Computed values

crystal, symmetry, case, method, remark, result
InMn₂AlGe₂, "P4mm, tetragonal", -, PBE, -, density of states within about 0.4 eV of the Fermi energy 0.527 states/eV per atom; near-E_F spin polarization 4.24 %; largest local spin magnetic moment μ_spin 2.268 Bohr magnetons
LaNbO4, I41/a, "neutral Nb interstitial, 24-atom cell, from the pure elements", MS2, doubtful: it includes the strain energy of another functional's geometry, formation enthalpy 2.88 eV